Simulation summary

formula  symmetry  system  theory  remark  number of surviving Ge vacancies  residual misplaced atom count (interstitial, shifted or anti-site)  number of same-species replacements  final displacement of the primary knock-on atom [angstrom]
cubic germanium (Ge)  Fd-3m  primary knock-on germanium atom, single 27.1 eV recoil along [0.69 1 -0.38] in a 144-atom cell at 0 K, 4-fold Ge coordination, launched 54° from the vector to a bonded neighbour, initial line of flight passing 1.3 Å from the Ge atom 4.5 Å ahead  r2SCAN molecular dynamics  may depend on the cell's size, as an interstitial ended nearer an image of its vacancy  1  1  4  7.2